According to LDA, Mn4Co3IrSi4 [#6] has an average bond length from Co to its 4 closest atoms of 2.234 angstrom and an average bond length from Ir to its 4 closest atoms of 2.330 angstrom.